Computed values

GGA-PBEsol predicts that In4BNP4 [R3m] (on the lattice of Ga4BNP4) has an average DOS within approximately ±0.2 eV of the Fermi level of 0.084 states/eV per atom.
LDA gives trigonal SnCd2SSe2 [P3m1, no. 156] an average DOS within approximately ±0.2 eV of the Fermi level of 0.108 states/eV per atom.
WC gives orthorhombic Mo3Al5 [Cmmm, no. 65] an average DOS within approximately ±0.2 eV of the Fermi level of 0.668 states/eV per atom.
LAK gives rhombohedral ordered Ti0.5Hf0.5C [R-3m, no. 166] an average DOS within approximately ±0.2 eV of the Fermi level of 0.118 states/eV per atom.
r²SCAN predicts that tetragonal Ti4AgZn [P4/mmm, no. 123] has an average DOS within approximately ±0.2 eV of the Fermi level of 0.637 states/eV per atom, an intraband plasma frequency ω_p (isotropic average) of 2.922 eV, an ω_p (basal plane) of 2.874 eV, a c-axis Drude plasma frequency of 3.016 eV, an orientation-averaged ρλ product of 18.69 10⁻¹⁶ Ω m² and an in-plane ρ_0 × λ (⊥ c) of 19.65 10⁻¹⁶ Ω m².
optB88-vdW predicts that tetragonal LaCo2Sn2B [P4/mmm, no. 123] has an average DOS within approximately ±0.2 eV of the Fermi level of 0.858 states/eV per atom, a spin polarisation in the vicinity of the Fermi level of -14.30 % and a largest atomic spin magnetic moment of 0.677 μB.
HSE predicts that trigonal RhPtNiAl3 [P3m1, no. 156] ((0001) plane strained biaxially by -4.5%, remaining dimensions unchanged) has an average DOS within approximately ±0.2 eV of the Fermi level of 0.368 states/eV per atom.
HSE12 predicts that rhombohedral Y2CuTe [R3m, no. 160] (lattice parameters set to Y2PdTe values) has an average DOS within approximately ±0.2 eV of the Fermi level of 0.598 states/eV per atom and an average v_F of 3.589 10⁵ m/s.
GGA-PBEsol gives orthorhombic MgZr3 [Cmcm, no. 63] an average DOS within approximately ±0.2 eV of the Fermi level of 1.166 states/eV per atom, an isotropic shear modulus μ (Hill approximation) of 24.10 GPa, a Hill Young's modulus E_H of 65.84 GPa, a polycrystalline Poisson's ratio ν (Hill average) of 0.366, a v_L (polycrystal) of 4.507 km/s and a transverse wave speed c_T in a polycrystalline solid of 2.074 km/s.
GAM gives orthorhombic Ca2RhPdGa [Imm2, no. 44] an average DOS within approximately ±0.2 eV of the Fermi level of 0.452 states/eV per atom.
r²SCAN predicts that orthorhombic Ni5Al3 [Cmmm, no. 65] ((010) plane strained biaxially by +2%) has an average DOS within approximately ±0.2 eV of the Fermi level of 0.454 states/eV per atom, a strain energy per atom of 6.777 meV per atom and a half-trace of the in-plane stress tensor (compression negative) of 4.479 GPa.
LDA gives cubic ScAgZnAl [F-43m, no. 216] (remark: doubtful: the average over energy may be far from the value at the Fermi level itself, and can even change the other way) an average DOS within approximately ±0.2 eV of the Fermi level of 0.296 states/eV per atom.
HSE gives PtCuAl [Imm2] an average DOS within approximately ±0.2 eV of the Fermi level of 0.229 states/eV per atom and an average v_F of 11.52 10⁵ m/s.
vdW-DF-cx gives tetragonal LaTiAu2Ga [I-4m2, no. 119] an average DOS within approximately ±0.2 eV of the Fermi level of 0.791 states/eV per atom.
GGA-PBEsol gives hexagonal SrHgSn [P63mc, no. 186] an average DOS within approximately ±0.2 eV of the Fermi level of 0.138 states/eV per atom.
vdW-DF3-opt1 gives tetragonal BaNi2P2 [I4/mmm, no. 139] ((001) plane strained biaxially by +3.6%, remaining dimensions unchanged) an average DOS within approximately ±0.2 eV of the Fermi level of 0.719 states/eV per atom, a strain energy per atom of 24.37 meV per atom and a half-trace of the in-plane stress tensor (compression negative) of 5.804 GPa.
GGA-PBEsol gives In3Ni2 [Immm] an average DOS within approximately ±0.2 eV of the Fermi level of 0.350 states/eV per atom.
vdW-DF predicts that LaAu2B2C [I4/mmm] has an average DOS within approximately ±0.2 eV of the Fermi level of 0.280 states/eV per atom.
r²SCAN predicts that rhombohedral CdBi4Sb4Se [R3m, no. 160] has an average DOS within approximately ±0.2 eV of the Fermi level of 0.096 states/eV per atom.
r²SCAN predicts that tetragonal SrAg5Zn [I-4m2, no. 119] has an average DOS within approximately ±0.2 eV of the Fermi level of 0.379 states/eV per atom.
vdW-DF3-opt1 predicts that orthorhombic CrB4 [Immm, no. 71] ((001) plane strained biaxially by -0.8%) has an average DOS within approximately ±0.2 eV of the Fermi level of 0.099 states/eV per atom, a strain energy per atom of 1.971 meV per atom and a half-trace of the in-plane stress tensor (compression negative) of -5.445 GPa.
HSE predicts that LaZnAl [P-6m2] has an average DOS within approximately ±0.2 eV of the Fermi level of 0.650 states/eV per atom and an average v_F of 4.471 10⁵ m/s.
HSE gives orthorhombic ReCrB2 [Amm2, no. 38] an average DOS within approximately ±0.2 eV of the Fermi level of 0.424 states/eV per atom and an average v_F of 5.645 10⁵ m/s.
LDA gives tetragonal Cd2OTe [I-42d, no. 122] an average DOS within approximately ±0.2 eV of the Fermi level of 0.138 states/eV per atom.